| Compound | System | Functional | Remark | Energy of the transition state with respect to the separated reactants [eV] | Activation barrier relative to the adsorbed state [eV] | Transition-state destabilization by the inhibitor (positive if raised), inhibited minus uninhibited surface at their respective best sites [eV] |
|---|---|---|---|---|---|---|
| amorphous Al2O3 with 7.2 OH per nm² | reaction O-H* + MoCl5 → O-MoCl4* + HCl at a full inhibitor layer of butyltrihydroxysilane (bound by Si(nBu)(OH)3 + OH* → SiC4H11O3* + H2O; 3.6 per nm²), less one molecule per cell,, 1.11 nm² cell | optB88-vdW//r2SCAN+rVV10 | not checked against measurements; an unconfirmed saddle; one patch of a glass that a learned potential made; the reference layer relaxed to a lower form; the slab has a lower form | -1.12 | 0.28 | 0.10 |